We ran HSE06 on r²SCAN geometries on an O atom (bonded to 2 In and 1 Ga; 2.80 Å from the defect) at an O vacancy holding one H (charge -1; as H on metal; the missing O was bonded to 2 In and 1 Ga; nearest metals In at 1.4 Å, In at 2.1 Å, Ga at 2.7 Å, Ga at 3.2 Å and Zn at 3.2 Å) in amorphous InGaZnO4 of low density (5.53 g/cm³) (remark: such values missed their lab check; a learned potential made the glass; it may ionize in a larger cell; metals trap two of the electrons, and in HSE06 such forms are almost never as stable as charge +1) and found that its electric quadrupole coupling constant C_Q of the O-17 nucleus is 4.48 MHz.